## tetragonal AuIrCa2C (#123)
DFT (r2SCAN) results
field gradient Vzz (Ir): -92.8 ×10²¹ V/m²
field gradient's asymmetry (Ir): 0.00

## AlFe$_6$Ga$_2$ (C2/m, No. 12)
r²SCAN + spin-orbit coupling results
orbital moments (spins along [−0.23 0 1], Ga): -0.002 μB
orbital moments (spins along [−0.23 0 1], Al): -0.002 μB
orbital moments (spins along b, Ga): -0.003 μB
orbital moments (spins along b, Al): -0.002 μB

## PdPtZr$_4$ (Cmmm, No. 65)
DFT (r2SCAN) results
field gradient Vzz (Pt): -15.8 ×10²¹ V/m²
field gradient's asymmetry (Pt): 0.05

## POF (P21)
r²SCAN+rVV10 results
rms displacement along one axis at 298 K (P): 0.158 Å
rms displacement along one axis at 298 K (O): 0.168 Å
rms displacement along one axis at 298 K (F): 0.203 Å

## FeO$_6$OsRa (P312, No. 149)
r²SCAN+U results
quadrupole coupling size (Os): 1057 MHz
highest NQR line (Os): 528 MHz

## BaBiF$_6$ (P4$_2$/mcm, No. 132)
DFT (r2SCAN) results
net moment: 0.00 μB/atom

## B$_6$O$_{13}$Zn$_4$ (I$\bar{4}$3m, No. 217), at 600 K
DFT (r2SCAN) results
frequency below which heat is carried (50%): 77 cm-1
frequency below which heat is carried (90%): 398 cm-1

## PtV$_2$ (Fmmm, No. 69)
r²SCAN + spin-orbit coupling results
magnetic anisotropy constant: 0.33 MJ/m³
magnetic anisotropy energy: 0.043 meV per magnetic atom

## arsenene on BiClTe
r²SCAN+rVV10 with HSE06 band edges results
electron barrier from the lower sheet into the upper: 0.999 eV

## Ba$_{10}$O$_{20}$Ru$_4$Ti (Fmm2, No. 42)
DFT (r2SCAN) results
rms displacement along one axis at 298 K (Ba): 0.078 Å
rms displacement along one axis at 298 K (Ti): 0.070 Å
rms displacement along one axis at 298 K (Ru): 0.056 Å
rms displacement along one axis at 298 K (O): 0.088 Å

## Bi4SiSe7 (P-3m1), holes
r²SCAN + spin-orbit coupling results
remark: The undoped crystal's own electrons and holes change the coefficient by 10 μV/K or more up to 10¹⁹ per cm³ at 300 K, up to 10²⁰ at 600 K and up to 10²¹ at 900 K, and the second set's often at heavier doping and lower temperature too. Those values, of which some even have their sign reversed, hang on the gap, and on giving electrons and holes the same relaxation time. r2SCAN usually makes a gap too narrow. HSE06 gives these bands a gap of 0.22 eV
Seebeck coefficient at 900 K (doping 1e+20 per cm³): 41 μV/K

## tetragonal HgLi2GeO4 (#121)
DFT (r2SCAN) results
quadrupole coupling size (Hg): 205 MHz
highest NQR line (Hg): 102 MHz
field gradient Vzz (Ge): -0.85 ×10²¹ V/m²
quadrupole coupling size (Ge): 4.02 MHz
highest NQR line (Ge): 0.670 MHz

## Ba$_8$Ge$_2$Sn (C2/m, No. 12), Mössbauer hyperfine parameters of 119Sn
DFT (r2SCAN) results
quadrupole splitting (Sn): -0.55 mm/s
field gradient Vzz (Sn): 6.62 ×10²¹ V/m²
field gradient's asymmetry (Sn): 0.03

## AuBa$_3$Pt (Cmmm, No. 65)
DFT (r2SCAN) results
field gradient Vzz (Pt): -10.7 ×10²¹ V/m²
field gradient's asymmetry (Pt): 0.50

## FeSc$_5$Zn$_4$ (P4/mmm, No. 123)
r²SCAN + spin-orbit coupling results
orbital moments (spins along c, Fe): 0.055 μB
orbital moments (spins along a, Fe): 0.062 μB

## CuAu-ordered Ga2AsP (P-4m2)
HSE06 + spin-orbit coupling results
undoped Seebeck coefficient (a, 900 K): -124 μV/K

## BaAuZn2 (R3m)
DFT (r2SCAN) results
field gradient Vzz (Au): 32.6 ×10²¹ V/m²
field gradient's asymmetry (Au): 0.00

## SrPdCuSb2 (P4/nmm)
DFT (r2SCAN) results
elastic constant (C44): 15.0 GPa

## Ru(11$\bar{2}$0) contact to single-layer Bi$_2$Se$_3$
r²SCAN+rVV10 with HSE06 band edges results
remark: the sheet didn't stay whole; this method failed a lab check: a barrier's change between two contacts, against spectra
electron barrier: -0.597 eV

## KLiPuS$_3$ (Cmcm, No. 63)
DFT (r2SCAN) results
theoretical band gap: 0.46 eV

## Sc2MgCu2Au2Al (P-4m2)
DFT (r2SCAN) results
field gradient Vzz (Au): 5.72 ×10²¹ V/m²
field gradient's asymmetry (Au): 0.43
quadrupole coupling size (Au): 75.7 MHz
highest NQR line (Au): 39.0 MHz

## AsAuCu$_{14}$ (Amm2, No. 38), Mössbauer hyperfine parameters of 197Au
DFT (r2SCAN) results
quadrupole splitting (Au): -1.59 mm/s
field gradient Vzz (Au): -13.2 ×10²¹ V/m²
field gradient's asymmetry (Au): 0.94

## F-43m AlP(110) on Fm-3m PbS(100)
r²SCAN+rVV10 with HSE06 band edges results
remark: this method missed its lab check
conduction offset (film less substrate): 1.40 eV

## AgO$_3$Ta (R$\bar{3}$c, No. 167), tungsten dopant on a tantalum site
r²SCAN with HSE06 band edges results
remark: further charges may be stable
zero phonon line (hole capture at charge 0): 3.01 eV
relaxation energy (hole capture at charge 0): 0.74 eV
mean phonon energy (hole capture at charge 0): 88 meV
lower bound on the Huang Rhys factor (hole capture at charge 0): 8.4
classical barrier to nonradiative capture (hole capture at charge 0): 1.74 eV
emission peak if radiative (hole capture at charge 0): 2.27 eV

## Ag$_2$AuLa$_2$ (Amm2, No. 38)
DFT (r2SCAN) results
field gradient Vzz (Au): 25.7 ×10²¹ V/m²
field gradient's asymmetry (Au): 0.85
quadrupole coupling size (Au): 340 MHz
highest NQR line (Au): 189 MHz

## Fr3BiF7 (Cm)
DFT (r2SCAN) results
volume: 24.4 Å³/atom

## K$_2$O$_6$Rb$_3$U (C2/m, No. 12)
r²SCAN shifted to the HSE06 gap results
theoretical onset above band gap: 0.02 eV
direct absorption at 589 nm: 0.00 per μm
efficiency of an ideal solar cell 0.5 μm thick by direct absorption: 19.9 %

## BaInIrZn$_2$ (P4/mmm, No. 123)
DFT (r2SCAN) results
field gradient Vzz (Ir): 5.07 ×10²¹ V/m²
field gradient's asymmetry (Ir): 0.00

## rhombohedral AlLaO$_3$ (R$\bar{3}$c, No. 167), pair made of a magnesium dopant on an aluminum site and a nitrogen dopant on an oxygen site
DFT (r2SCAN) results
remark: Mg_Al–N_O(+1) is lower with its parts further apart; the host may rearrange around N_O(+2)
binding energy (positive if they attract) (Mg_Al(-1) + N_O(+2) → Mg_Al–N_O(+1)): 0.41 eV

## Li$_3$Mg$_2$O$_6$Os (C2/m, No. 12), Mössbauer hyperfine parameters of 189Os
DFT (r2SCAN) results
quadrupole coupling (Os): 2.27 mm/s
field gradient Vzz (Os): 3.19 ×10²¹ V/m²
field gradient's asymmetry (Os): 0.43

## BiGeTe$_3$ (P$\bar{3}$1m, No. 162), iodine dopant on a tellurium site
DD-RSH-CAM results
transition level above valence band (+1/-1): 0.55 eV
transition level below conduction band (+1/-1): 0.17 eV

## C$_3$O$_9$Y$_2$ (I2$_1$3, No. 199), cobalt dopant on an yttrium site, in the growth that favours it most
r²SCAN with HSE06 band edges results
remark: further charges may be stable
formation energy with Fermi level at valence band top (charge +3): -1.42 eV
formation energy with Fermi level at valence band top (charge +2): -1.24 eV
formation energy with Fermi level at valence band top (charge +1): -0.36 eV